Simulation summary

Q: What does rev-vdW-DF2 give for an ordered monolayer of the phosphonic acid C12H27O3P (R-PO(OH)2 → RPO3H* + ½ H2, R = dodecyl) on unmodified copper (100) (packing density 3.94 molecules/nm², 1 per supercell) (remark: not checked against measurements)?
A: The ΔE_rxn per molecule (vs uncoated surface + gas, negative if favourable) is -2.52 eV, the energy change per unit area on reaction of the gas with the uncoated surface (negative if energy is released) is -9.9 eV/nm² and the work function of the bare surface is 4.84 eV.

Task: estimate the BEEF-vdW on rev-vdW-DF2 geometries result for an ordered monolayer of the aminosilane C8H21NSi (O-H* + R-SiMe2(NMe2) → O-SiMe2R* + HNMe2, R = butyl) on α-Al2O3(0001) hydroxylated to 15.3 bridge-bonded OH per nm² (packing density 2.04 molecules/nm², 2 per supercell) (remark: not checked against measurements).
Answer: ΔE_rxn per molecule (vs uncoated surface + gas, negative if favourable) -0.34 eV

Q: What does rev-vdW-DF2 give for an ordered monolayer of the thiol C11H24S (R-SH → RS* + ½ H2, R = undecyl) on pristine TiN(100) (packing density 3.2 molecules/nm², 2 per supercell) (remark: not checked against measurements)?
A: The ΔE_rxn per molecule (vs uncoated surface + gas, negative if favourable) is -2.00 eV, the energy change per unit area on reaction of the gas with the uncoated surface (negative if energy is released) is -6.4 eV/nm² and the work function of the bare surface is 3.18 eV.

Q: What does rev-vdW-DF2 give for an ordered monolayer of the sulfonic acid C12H26O3S (R-SO3H → RSO3* + ½ H2, R = dodecyl) on bare W(110) (3.54 molecules per nm², 1 per cell) (remark: not checked against measurements)?
A: The ΔE_rxn per molecule (vs uncoated surface + gas, negative if favourable) is -3.29 eV, the energy change per unit area on reaction of the gas with the uncoated surface (negative if energy is released) is -11.6 eV/nm² and the work function of the bare surface is 5.07 eV.

Q: What does optB88-vdW on rev-vdW-DF2 geometries give for an ordered monolayer of the phosphonic acid C6H6F9O3P (R-PO(OH)2 → RPO3H* + H*, R = 1H,1H,2H,2H-perfluorohexyl, H* on a surface anion) on pristine Cu2O(111) (packing density 1.61 molecules/nm², 1 per supercell) (remark: not checked against measurements; a non-stoichiometric surface may be more stable; protons moved, so the layer isn't quite the equation's product; includes a rearrangement of the surface)?
A: The ΔE_rxn per molecule (vs uncoated surface + gas, negative if favourable) is -3.03 eV.

Task: estimate the BEEF-vdW on rev-vdW-DF2 geometries result for an ordered monolayer of the sulfonic acid C8H18O3S (R-SO3H → RSO3* + ½ H2, R = octyl) on unmodified cobalt (0001) (packing density 3.17 molecules/nm², 1 per supercell) (remark: not checked against measurements).
Answer: ΔE_rxn per molecule (vs uncoated surface + gas, negative if favourable) -1.42 eV and work function of the bare surface 5.14 eV

Q: What does rev-vdW-DF2 give for an ordered monolayer of the phosphonic acid C2H7O3P (R-PO(OH)2 → RPO3H* + H*, R = ethyl, H* on a surface anion) on bare (001) surface of the monoclinic polymorph of HfO2 (packing density 3.79 molecules/nm², 1 per supercell) (remark: not checked against measurements)?
A: The ΔE_rxn per molecule (vs uncoated surface + gas, negative if favourable) is -3.52 eV and the energy change per unit area on reaction of the gas with the uncoated surface (negative if energy is released) is -13.3 eV/nm².

Task: estimate the optB88-vdW on rev-vdW-DF2 geometries result for an ordered monolayer of the phosphonic acid C10H6F17O3P (R-PO(OH)2 → RPO3H* + H*, R = 1H,1H,2H,2H-perfluorodecyl, H* on a surface anion) on clean anatase TiO2(101) surface (packing density 3.45 molecules/nm², 2 per supercell) (remark: not checked against measurements).
Answer: ΔE_rxn per molecule (vs uncoated surface + gas, negative if favourable) -3.39 eV